DFT results

rev-vdW-DF2 predicts that CH3NHCH(ads) on CoSi2(110) with Co/Si termination (remark: this method missed its lab check) has an E_form (ref. CH4(g), NH3(g), H2(g)) of 1.45 eV.
DFT-HSE06 predicts that interstitial O in amorphous In-Ga oxide (In:Ga = 2:1) (at a site where it rests at charge 0 as a peroxide ion, with O bonded to Ga at 1.92 Å, In at 2.18 Å, and O bonded to In at 2.15 Å, In at 2.26 Å, Fermi level at the conduction band minimum, against ½O2) (remark: a learned potential made the glass; not checked against measurements, and a related check on crystals missed; one site in one model) has an energy required to form the defect in charge state 0 of 0.90 eV and an energy required to form the defect in charge state -2 of -0.69 eV.
RPBE//rev-vdW-DF2 gives CHC(CF3)O on Rh(100) (remark: the same calculation in rev-vdW-DF2 missed its lab check) a formation energy w.r.t. CH4(g) + H2O(g) + HF(g) + H2(g) of 6.10 eV.
RPBE//rev-vdW-DF2 gives CH3C(C)NC adsorbed on the mixed aluminum/cobalt-terminated (110) face of CoAl already carrying 14.3 aluminum adatoms per square nanometer (0.91 nm² cell) (remark: the same calculation in rev-vdW-DF2 missed its lab check on clean surfaces) an E_form (ref. CH4(g), NH3(g), H2(g)) of 6.71 eV.
DFT-HSE06 gives a Ga vacancy near the Al2SiO5/GaN(0001) interface (4.1 Å into the GaN from interface 2, the N face, (000-1), of GaN against Al2SiO5, at a site bonded to 4 N, Fermi level at the VBM of GaN, against α-Ga) (remark: one site in one model; the defect moves or rebonds away from this site; not converged with the cell's size; a hybrid's energy for a metal is a doubtful reference; not checked against measurements) a formation energy of the +3 charge state of 4.44 eV and a formation energy of the +2 charge state of 5.48 eV.
rev-vdW-DF2 predicts that adsorbed HCOO on Mo(321) with preadsorbed CH2CHCH2 at 2.7 per nm² (1.11 nm² cell) (remark: this method missed its lab check on clean surfaces) has an E_form (ref. H2O(g), CH4(g), H2(g)) of -0.24 eV and a change in adsorption energy relative to the clean surface (positive = weaker binding) of 0.19 eV.
r2SCAN+rVV10//rev-vdW-DF2 predicts that CH3C(CH3)NC(CH3)N adsorbed on the mixed aluminum/nickel-terminated (110) face of NiAl already carrying 12.8 aluminum adatoms per square nanometer (0.94 nm² cell) (remark: the same calculation in rev-vdW-DF2 missed its lab check on clean surfaces) has an E_form (ref. CH4(g), NH3(g), H2(g)) of 4.50 eV and a change in adsorption energy relative to the clean surface (positive = weaker binding) of -0.46 eV.
rev-vdW-DF2 predicts that Ru(OH)(ads) on RuAl(110) with Al/Ru termination (remark: this method missed its lab check) has an E_form (ref. Ru(s), H2O(g), H2(g)) of 0.68 eV.
DFT-r2SCAN gives Si on C's site near the interface of nitrided SiO2 on the polar faces of 4H-SiC (0.7 Å into the 4H-SiC from interface 1, the Si face, (0001), of 4H-SiC against nitrided SiO2, at a site bonded to 4 Si, Fermi level at the VBM of 4H-SiC, against Si and graphite) (remark: one site in one model; includes a wider rearrangement of the stack; its rebonding leaves an atom further out short of a bond; not checked against measurements) a formation energy of the +3 charge state of 3.54 eV.
rev-vdW-DF2 gives SiH3 adsorbed on Si-terminated MnP-type RhSi(011) (axes b < a < c) precovered with 10.1 F per nm² (1.58 nm² cell) (remark: this method missed its lab check on clean surfaces; the surface itself rearranges; the layer rearranges into a lower form than its reference; the layer has a lower arrangement that the search missed; may include a further rebuilding of the surface) an E_form using SiH4 gas and H2 gas as references of -1.34 eV.
rev-vdW-DF2 gives atomic Ti adsorbed on Al-terminated γ-TiAl(110) precovered with 17.5 Al per nm² (1.37 nm² cell) (remark: this method missed its lab check on clean surfaces) a ΔE_form vs. Ti(s) of 0.90 eV and a change in adsorption energy relative to the clean surface (positive = weaker binding) of 0.32 eV.
DD-PBE0 predicts that O interstitial in amorphous Ga-Zn-O (Ga:Zn = 1:1) (at a site where it rests at charge 0 as a peroxide ion, with O bonded to Zn at 1.96 Å, Zn at 2.07 Å, and O bonded to Zn at 2.03 Å, Zn at 2.16 Å, Zn at 2.19 Å, Zn at 2.42 Å, Fermi level at the conduction band minimum, against ½O2) (remark: a learned potential made the glass; not checked against measurements, and a related check on crystals missed; a single hole may be bound too weakly; one site in one model; may include the glass's own relaxation; a lower form of another sort isn't counted) has an energy required to form the defect in charge state -1 of -0.67 eV.